{"compound": "monoclinic HfO2", "space_group": "P21/c", "system": "Sn atom occupying a Hf lattice site paired with a N atom occupying an O lattice site", "method": "DFT-HSE06", "pair binding energy for Fermi level in the middle of the gap (energy released on pairing) [eV]": 0.33, "pair binding energy for neutral pair from neutral constituents (energy released on pairing) [eV]": 0.42}
{"compound": "monoclinic ZrO2", "space_group": "P21/c", "system": "Al on Zr's site next to F on O's site", "method": "PBE0", "pair binding energy for Al_Zr[0] + F_O[+1] ⇌ (Al_Zr–F_O)[+1] (energy released on pairing) [eV]": 0.18, "pair binding energy for Al_Zr[-1] + F_O[+1] ⇌ (Al_Zr–F_O)[0] (energy released on pairing) [eV]": 0.65}
{"compound": "alpha-quartz GeO2", "space_group": "P3121", "system": "Ge vacancy defect paired with a F atom occupying an O lattice site", "method": "DFT-HSE06", "remark": "F_O–v_Ge(-3) may not be converged; F_O–v_Ge can rearrange into a lower defect; v_Ge can rearrange into a lower defect", "pair binding energy for F_O[-1] + Vac_Ge[-2] ⇌ (F_O–Vac_Ge)[-3] (energy released on pairing) [eV]": 3.81}
{"compound": "ordered Hf0.5Zr0.5O2", "space_group": "Pc", "system": "Sr atom occupying a Hf lattice site paired with a Sr atom occupying a Hf lattice site, atomically ordered alloy", "method": "DFT-HSE06", "remark": "the host may rearrange around Sr_Hf–Sr_Hf(+1); a lower state of Sr_Hf–Sr_Hf(+1) may be missing; the host may rearrange around Sr_Hf(+1)", "pair binding energy for Sr_Hf[0] + Sr_Hf[+1] ⇌ (Sr_Hf–Sr_Hf)[+1] (energy released on pairing) [eV]": 0.76}
{"compound": "quartz (O2Si)", "space_group": "P3221", "system": "S atom occupying an O lattice site paired with a C atom occupying a Si lattice site", "method": "DFT-HSE06", "remark": "C_Si–S_O can rearrange into a lower defect", "pair binding energy for Fermi level in the middle of the gap (energy released on pairing) [eV]": 0.91, "pair binding energy for neutral pair from neutral constituents (energy released on pairing) [eV]": 0.91}
{"compound": "alpha-Al2O3", "space_group": "R-3c", "system": "Al vacancy defect paired with a F atom occupying an O lattice site", "method": "DFT-HSE06", "remark": "the host may rearrange around F_O–v_Al(+2); the host may rearrange around v_Al(+1); v_Al can rearrange into a lower defect", "pair binding energy for F_O[+1] + Vac_Al[+1] ⇌ (F_O–Vac_Al)[+2] (energy released on pairing) [eV]": 0.79}
{"compound": "wurtzite GaN", "space_group": "P63mc", "system": "O atom occupying a N lattice site paired with an In atom occupying a Ga lattice site", "method": "DFT-HSE06", "pair binding energy for In_Ga[0] + O_N[+1] ⇌ (In_Ga–O_N)[+1] (energy released on pairing) [eV]": 0.13}
{"compound": "beta-Ga2O3", "space_group": "C2/m", "system": "Ti atom occupying a Ga lattice site paired with a Be atom occupying a Ga lattice site", "method": "DFT-HSE06", "remark": "the host may rearrange around Be_Ga–Ti_Ga(+2)", "pair binding energy for Be_Ga[+1] + Ti_Ga[+1] ⇌ (Be_Ga–Ti_Ga)[+2] (energy released on pairing) [eV]": -0.17}